First-principles data

PBEsol gives Mo2C (Pnma) a reflectivity at 589 nm of 52.23 %, a n(589 nm) of 3.617 and a n(193 nm) of 1.812.
vdW-DF-C09 predicts that C3Hf4O (R-3m, no. 166) has a theoretical bandgap energy of 0.0 eV.
DD-r²SCANH gives ClF3K2Pd (Amm2, no. 38) a theoretical minimum vertical band gap of 6.028 eV and a median optical transition energy of 15.98 eV.
PET-OMat-S (machine-learned potential) gives Sc4Ir3 (R-3m) an arithmetic mean of the Voigt and Reuss shear moduli of 45.21 GPa, an aggregate Young's modulus Y (VRH) of 121.3 GPa, an elastic stiffness coefficient c11 of 189.5 GPa, an elastic stiffness coefficient c12 of 95.87 GPa, an elastic stiffness coefficient c13 of 102.8 GPa and an elastic stiffness coefficient c33 of 166.0 GPa.
r²SCAN gives MgZn7O8 (Cm) (-0.8% biaxial strain in the (100) plane) a largest O–ligand distance in the first coordination shell of 1.984 Å and a strain perpendicular to the (100) plane of 0.950 %.
r²SCAN predicts that Ni4Ti3 (R-3, no. 148) (at 6 GPa) has a N(E) within ~0.4 eV of E_F of 0.764 states/eV per atom.
r²SCAN predicts that B4C4La (P-6m2, no. 187) has an atomic volume of 13 Å^3/atom.
PBEsol+DMFT gives manganese diselenide (Cmmm, no. 65) a largest persistent d-electron local moment in the paramagnet of 3.294 μ_B and a largest unscreened (instantaneous) d-shell local moment of 3.538 μ_B.
PBEsol predicts that CdNi2Ta (P4/mmm, no. 123) has an elastic stiffness coefficient c13 of 104.3 GPa, an elastic stiffness coefficient c33 of 203.5 GPa, an elastic stiffness coefficient c44 of 57.36 GPa, a ν_VRH of 0.331, a polycrystalline longitudinal sound velocity of 4.402 km s⁻¹ and a speed of sound (shear waves, polycrystal) of 2.215 km s⁻¹.
SevenNet-0 (machine-learned potential) gives Co2Cu6Ni3Pt5 (P1, no. 1) (ordering with P1 symmetry, 47% of pairs unlike) an atomic volume of 13 Å^3/atom.
r²SCAN gives BaNa2Se4Si (I-42m, no. 121) an orientationally averaged effective hole mass (harmonic average) of 1.036 mₑ.
PBEsol gives Al2Li2S3Se (P1, no. 1) (remark: doubtful: it relaxed to a cell whose proportions differ from the given one's by over 8%) a theoretical bandgap energy of 3.2 eV.
PBEsol+DMFT predicts that Ru9Pt (P-6m2) has a largest persistent d-electron local moment in the paramagnet of 0.112 μ_B, a largest unscreened (instantaneous) d-shell local moment of 1.591 μ_B and a quasiparticle mass enhancement of 1.162.
sX-LDA gives Cd2InO6Sb (R3, no. 146) a theoretical bandgap energy of 2.3 eV.
PBEsol gives Hf4MoSi3 (I4/mcm, no. 140) an atomic volume of 17 Å^3/atom.
MACE-MPA-0 (machine-learned potential) predicts that C4SiTi2W (P3m1, no. 156) has a lowest optical-branch frequency at the BZ center (negative for an imaginary mode) of 76.13 1/cm.
PBEsol gives Be3Cd2Te5 (I-4m2, no. 119) a formation energy from the elements of -0.3 eV atom⁻¹.
SevenNet-l3i5+D3(BJ) (machine-learned potential) gives Hg4STe3 (P-43m, no. 215) (biaxial ε_∥ = -0.75%, (001) plane) an atomic volume of 33 Å^3/atom.
PBEsol+SOC predicts that MgS2 (Pa-3, no. 205) has an effective mass of electrons of 0.70 mₑ.
r²SCAN predicts that GaHfNiPd (F-43m, no. 216) (at the lattice parameters of TiPdNiGa) has a N(E) within ~0.2 eV of E_F of 0.571 states/eV per atom, a mean carrier speed at the Fermi energy of 4.119 10⁵ m/s and a largest local spin magnetic moment μ_spin of 0.000 μ_B.
LDA (VWN) predicts that Fe2PdTe4 (C2/m, no. 12) (up-up-down-down antiferromagnetic order) has a largest local spin magnetic moment μ_spin of 0.891 μ_B and a ΔE vs. the FM-start solution of 23.10 meV per Fe atom.
PBEsol gives CoMn (Pm-3m, no. 221) an atomic volume of 11 Å^3/atom.
HSE06 gives ilmenite-type zinc metastannate (-1% axial strain in the [0001] direction) an atomic volume of 11 Å^3/atom.
SevenNet-l3i5 (machine-learned potential) gives AgErIn (P-62m, no. 189) an atomic volume of 24 Å^3/atom.